amorphous InGaZnO₄, O atom (bonded to 3 In and 1 Ga; 3.40 Å from the defect) at an O vacancy with one H 3.5 Å away (charge -1; as H on metal; the missing O was bonded to 3 In and 1 Ga; the metals nearest to the vacant site are In at 1.6 Å, In at 1.8 Å, In at 2.2 Å, Zn at 3.5 Å and Ga at 3.6 Å) by LAK on r2SCAN geometries (remark: such values missed their lab check; a learned potential made the glass; metals trap two of the electrons, and in HSE06 such forms are almost never as stable as charge +1) => nuclear quadrupole coupling constant C_Q of ¹⁷O 1.56 MHz